Simulation summary

- CoCu (P-6m2, no. 187), +1.6% (10-10) biaxial strain, out-of-plane dimension fixed: GGA-PBE mean distance to the nearest neighbour 2.504 Å, shortest distance from Cu to its first shell of neighbours 2.504 Å, longest distance from Cu to its first shell of neighbours 2.612 Å
- NbS2Se2W, two-dimensional (2D) nanosheet, biaxially strained in plane by +0.75%: GGA-PBEsol mean distance to the nearest neighbour 2.455 Å, height between the outermost atoms 3.226 Å, shortest distance from W to its first shell of neighbours 2.400 Å, longest distance from W to its first shell of neighbours 2.545 Å
- WO3 (tungstia) (P-42_1m, no. 113): GGA-PBE (remark: doubtful) mean distance to the nearest neighbour 1.810 Å
- scheelite hafnium germanate, at the lattice parameters of HfZrO4: GGA-PBEsol mean distance to the nearest neighbour 1.883 Å, mean distance from the Ge site to its 4 nearest neighbours 1.820 Å